With PBEsol+DMFT at 600 K with a fixed double counting, paramagnetic, we obtain for HfZrCr₄ in #216 (double counting: fixed, bands: pbesol, kelvin: 600) an energy gap from paramagnetic DMFT of 0.0 eV, a DMFT quasiparticle mass enhancement m*/mb of 1.21, a DMFT Sommerfeld coefficient per mole of formula units of 9.3 mJ/(mol K²), a DMFT long-time local moment along one axis in the paramagnetic state, maximum over sites of 0.13 μ_B and a maximum DMFT instantaneous local moment √⟨m_z²⟩ of 2.03 μ_B.
With PBEsol+DMFT at 600 K with J = 0.1 eV, paramagnetic, we obtain for cubic perovskite BaMoO₃ (j: 0.1, double counting: following, bands: pbesol, kelvin: 600) an energy gap from paramagnetic DMFT of 0.0 eV, a DMFT quasiparticle mass enhancement m*/mb of 1.31, a DMFT Sommerfeld coefficient per mole of formula units of 7.1 mJ/(mol K²), a DMFT long-time local moment along one axis in the paramagnetic state, maximum over sites of 0.24 μ_B and a maximum DMFT instantaneous local moment √⟨m_z²⟩ of 1.57 μ_B.
With r2SCAN+DMFT at 600 K with a fixed double counting, paramagnetic, we obtain for Co₁₅Ni₂Pd in #189 (double counting: fixed, bands: r2scan, kelvin: 600) an energy gap from paramagnetic DMFT of 0.0 eV, a DMFT long-time local moment along one axis in the paramagnetic state, maximum over sites of 0.70 μ_B and a maximum DMFT instantaneous local moment √⟨m_z²⟩ of 1.59 μ_B.
Calculations on Fe8Si in R-3 (double counting: fixed, bands: pbesol, kelvin: 600) with PBEsol+DMFT at 600 K with a fixed double counting, paramagnetic yield an energy gap from paramagnetic DMFT of 0.0 eV, a DMFT long-time local moment along one axis in the paramagnetic state, maximum over sites of 1.76 μ_B and a maximum DMFT instantaneous local moment √⟨m_z²⟩ of 2.32 μ_B.